Computed values

Compound, Space group, Method, Result
Mn₃YBa₄O₁₂, #166, r²SCAN+U, root-mean-square displacement of Ba along one axis at 298 K 0.093 angstrom; root-mean-square displacement of Y along one axis at 298 K 0.067 angstrom; root-mean-square displacement of Mn along one axis at 298 K 0.067 angstrom; root-mean-square displacement of O along one axis at 298 K 0.096 angstrom
VSbSe₃, #62, r²SCAN+rVV10, root-mean-square displacement of V along one axis at 298 K 0.093 angstrom; root-mean-square displacement of Sb along one axis at 298 K 0.128 angstrom; root-mean-square displacement of Se along one axis at 298 K 0.105 angstrom
dirubidium pentasulfide, #19, r²SCAN+rVV10, root-mean-square displacement of Rb along one axis at 298 K 0.162 angstrom; root-mean-square displacement of S along one axis at 298 K 0.170 angstrom
Ba6Zn6ZrS14, I4/mcm, r²SCAN+rVV10, root-mean-square displacement of Ba along one axis at 298 K 0.109 angstrom; root-mean-square displacement of Zn along one axis at 298 K 0.104 angstrom; root-mean-square displacement of Zr along one axis at 298 K 0.089 angstrom; root-mean-square displacement of S along one axis at 298 K 0.106 angstrom